strontium gallium oxide (SrGa12O19) in P6_3/mmc, #194, (10-12) slab by DFT-r2SCAN → ionization potential 5.33 eV
Y2ZnSe4 in Fd-3m, (100) surface by r2SCAN+rVV10 → ionization potential 5.68 eV
zinc beryllium selenide (ZnBe4Se5) in P2_1, #4, (30-4) slab by r2SCAN+rVV10 → ionization potential 6.26 eV
cadmium beryllium sulfide (CdBe2S3) in Cmc2_1, #36, (100) slab by DFT-r2SCAN → ionization potential 7.05 eV